MACE-MPA-0 (machine-learned potential) run on Al4N2PAs (space group No. 160) finished: lowest optical phonon at the zone centre (negative if imaginary) = 84.56 cm⁻¹
MACE-MPA-0 (machine-learned potential) run on MgV2Te4 (space group C2/m) finished: energy of formation = -0.47 eV/atom
RPA@r2SCAN run on LiYS2 (lithium yttrium sulfide) (space group No. 166) (remark: doubtful: it includes the strain energy of another functional's geometry) finished: energy of formation = -2.21 eV/atom
GGA-PBEsol run on intermetallic WPd4 (space group No. 166) finished: lowest optical phonon at the zone centre (negative if imaginary) = 54.81 cm⁻¹
GGA-PBEsol run on Ge3Si4C7 (space group R3m) finished: transverse speed of sound in a polycrystal = 6.157 km/s, elastic Debye temperature = 908.1 K
MACE-MPA-0 (machine-learned potential) run on intermetallic MoNi4 (space group No. 166) finished: shear modulus (Hill average) = 76.29 GPa, Young's modulus (Hill average) = 204.7 GPa, elastic constant C11 = 330.0 GPa, elastic constant C12 = 181.5 GPa, elastic constant C13 = 134.6 GPa, elastic constant C33 = 378.2 GPa; vs measured: Ni0.8Mo0.2 (alloy, Fm-3m): Young's modulus 189 GPa (film, electrodeposited, 29 wt% Mo, about 6 nm grains, nanoindentation)
r²SCAN run on CaMg3Te4 (calcium magnesium telluride) (space group No. 215) finished: mean electron mass = 0.21 m_e
WC run on MgGeSb2O8 (space group No. 12) finished: mean electron mass = 0.29 m_e
HISS run on Nb2WB6 (niobium tungsten boride) (space group No. 166) (remark: without LO-TO splitting) finished: top optical phonon = 896 cm-1
WC run on beta-Ti3Au (space group Pm-3n) finished: density of states within about 0.2 eV of the Fermi level = 0.954 states/eV per atom
r2SCAN+rVV10 run on Mg2YIn5O2 (space group I4/mmm) (remark: doubtful: it includes the strain energy of another functional's geometry) finished: energy of mixing from MgY3O and MgIn3O in the Pm-3m structure = -150.4 meV/atom
GGA-PBEsol run on Be2Cd2STe3 (space group No. 156) (remark: doubtful: the cell is unstable against strain in DFT) finished: elastic constant C11 = 45.24 GPa, elastic constant C12 = 57.04 GPa, elastic constant C13 = 33.47 GPa, elastic constant C33 = 120.7 GPa, elastic constant C44 = 13.85 GPa